First-principles data

Calculations on trigonal Ag2CaBaP2 (space group P-3m1, #164) with PET-MAD-S 1.6 (machine-learned potential) yield a highest zone-centre vibration of the computed cell of 274.8 cm⁻¹.

Calculations on triclinic AlSe2 (space group P-1, #2) with HSE06+D3(BJ) yield a highest zone-centre vibration of the computed cell of 474.6 cm⁻¹.

Calculations on rhombohedral TlLaSTe (space group R3m, #160) with r2SCAN meta-GGA yield a highest zone-centre vibration of the computed cell of 212.9 cm⁻¹.

With PET-OMat-S (machine-learned potential), we obtain for Sr4IrRu (space group P4/mmm) a highest zone-centre vibration of the computed cell of 151.0 cm⁻¹.

Calculations on hexagonal Sc3LuB8 (space group P6/mmm, #191) with HISS (remark: doubtful) yield a highest zone-centre vibration of the computed cell of 849.3 cm⁻¹.

With HSE06 hybrid DFT, we obtain for triclinic BiInK2I5Br (space group P1, #1) a highest zone-centre vibration of the computed cell of 118.1 cm⁻¹ and an energy of mixing from K2InBiBr6 and K2InBiI6 in the R3 structure of 1.599 meV/atom.

With r2SCAN meta-GGA, we obtain for Cu2In2STe2Se (space group P1) a highest zone-centre vibration of the computed cell of 281.2 cm⁻¹ and an energy of mixing from Cu2In2SSe3 and Cu2In2STe3 in the C2 structure of 3.306 meV/atom.

With r2SCAN+D3(BJ), we obtain for monoclinic Pt2SnS2Te2Se2 (space group Cm, #8) a highest zone-centre vibration of the computed cell of 296.5 cm⁻¹ and an energy of mixing from SnPt2S2Se4 and SnPt2S2Te4 in the C2/m structure of 9.839 meV/atom.

With GFN1-xTB (tight binding), we obtain for monoclinic B2AsP (space group Cm, #8) a highest zone-centre vibration of the computed cell of 749.0 cm⁻¹ and an energy of mixing from BAs and BP in the P63mc structure of 10.50 meV/atom.

Calculations on LiVCoAl (space group F-43m) with DFT (PBEsol) yield a highest zone-centre vibration of the computed cell of 539.4 cm⁻¹.

Calculations on β-lutetium pyrosilicate with DFT (PBEsol) yield a highest zone-centre vibration of the computed cell of 1080 cm⁻¹.

With rVV10, we obtain for monoclinic WMoO4Cl4 (space group Pm, #6) a highest zone-centre vibration of the computed cell of 941.8 cm⁻¹ and an energy of mixing from WO2Cl2 and MoO2Cl2 in the Pmc21 structure of 2.138 meV/atom.

With MACE-MPA-0 (machine-learned potential), we obtain for LuSiS (space group P4/nmm) a highest zone-centre vibration of the computed cell of 296.9 cm⁻¹.

With HSE06 hybrid DFT, we obtain for tetragonal GaBN2 (space group P-4m2, #115) a highest zone-centre vibration of the computed cell of 966.1 cm⁻¹.

Calculations on orthorhombic Be2SeS (space group Imma, #74) with HSE06+D3 yield a highest zone-centre vibration of the computed cell of 692.5 cm⁻¹ and an energy of mixing from BeSe and BeS in the P4/nmm structure of 1.268 meV/atom.

With r2SCAN meta-GGA, we obtain for La2SeSPo (space group Cm) a highest zone-centre vibration of the computed cell of 238.8 cm⁻¹ and an energy of mixing from La2S2Po and La2Se2Po in the P-3m1 structure of 13.67 meV/atom.

Calculations on Li3NbV2Co3Al3 (space group Imm2) with r2SCAN meta-GGA yield a highest zone-centre vibration of the computed cell of 555.6 cm⁻¹ and an energy of mixing from LiNbCoAl and LiVCoAl in the F-43m structure of 10.06 meV/atom.

Calculations on tetragonal Cu3Ta (space group P4/mmm, #123) (with the lattice vectors of FeCu3) with PET-OMat-S (machine-learned potential) (remark: doubtful) yield a highest zone-centre vibration of the computed cell of 229.6 cm⁻¹.

Calculations on H3OCl (space group R3m) with SevenNet-l3i5+D3(BJ) (machine-learned potential) yield a highest zone-centre vibration of the computed cell of 2865 cm⁻¹.

With HSE06 hybrid DFT, we obtain for tetragonal VLuSe4 (space group I41/a, #88) a highest zone-centre vibration of the computed cell of 357.2 cm⁻¹.

With HSE06 hybrid DFT, we obtain for monoclinic fergusonite lutetium niobate a highest zone-centre vibration of the computed cell of 832.4 cm⁻¹.

With DFT (PBEsol), we obtain for monoclinic Bi3Zn2Ca2Ba2As (space group Cm, #8) a highest zone-centre vibration of the computed cell of 211.4 cm⁻¹ and an energy of mixing from BaCaZnBi2 and BaCaZnAs2 in the Cmc21 structure of 26.2 meV/atom.

With MACE-MPA-0 (machine-learned potential), we obtain for monoclinic Pt2Pd2Ge (space group Pm, #6) a highest zone-centre vibration of the computed cell of 245.1 cm⁻¹ and an energy of mixing from Pd4Ge and Pt4Ge in the Cmmm structure of -12.11 meV/atom.

With r2SCAN meta-GGA, we obtain for tetragonal NbBaNO2 (space group P4mm, #99) a highest zone-centre vibration of the computed cell of 926.8 cm⁻¹.

Calculations on trigonal BiCdAs (space group P3m1, #156) with MACE-MPA-0 (machine-learned potential) yield a highest zone-centre vibration of the computed cell of 122.9 cm⁻¹.

With DFT (PBEsol), we obtain for cubic Zn6GeO8 (space group Fm-3m, #225) a highest zone-centre vibration of the computed cell of 584.3 cm⁻¹, a Poisson's ratio (Hill average) of 0.334, a longitudinal speed of sound in a polycrystal of 6.206 km/s, a transverse speed of sound in a polycrystal of 3.099 km/s and an elastic Debye temperature of 477.1 K.

Calculations on GaP (space group P42/mnm) with PBEsol0+SOC yield a highest zone-centre vibration of the computed cell of 413.2 cm⁻¹.

Calculations on SrMgO2 (space group I41/amd) with r2SCAN+D3(BJ) yield a highest zone-centre vibration of the computed cell of 496.7 cm⁻¹.

With vdW-DF3-opt1, we obtain for cubic Ba3GeO (space group Pm-3m, #221) a highest zone-centre vibration of the computed cell of 321.2 cm⁻¹.

Calculations on orthorhombic InScLuF7 (space group Amm2, #38) with SevenNet-0 (machine-learned potential) yield a highest zone-centre vibration of the computed cell of 483.0 cm⁻¹.

Calculations on Si2Ge3C (space group Imm2) with HSE06 hybrid DFT yield a highest zone-centre vibration of the computed cell of 670.8 cm⁻¹ and an energy of mixing from Si5C and Ge5C in the Imm2 structure of 70.14 meV/atom.

With MACE-MPA-0 (machine-learned potential), we obtain for rhombohedral AlCoIrTa (space group R3m, #160) (under biaxial strain of -3% in the (110) plane, other dimensions fixed) a highest zone-centre vibration of the computed cell of 338.8 cm⁻¹, an energy relative to the unstrained cell of 47.98 meV/atom and a mean in-plane stress, positive in tension of -19.68 GPa.